crystal; system; method; Bader charge on C in the ground state [e]; final-state Bader charge of C, including the core-hole charge [e]; Bader electron gain ΔN of the adsorbate in response to core ionization (overestimates the transferred charge); highest minus lowest initial-state C 1s core-level shift (CLS) among like atoms [eV]
α-cristobalite SiO2(101) surface with 4.9 single silanol groups per nm²; "C atom (in a molecule with no bond to the surface; bonded to 2 H and 2 C; one of 5 alike) of intact adsorbed (1,5-cyclooctadiene)(ethylcyclopentadienyl)iridium, coverage 0.61 per nm²"; r2SCAN on r2SCAN+rVV10 geometries; 0.04; -1.08; 0.04; 0.59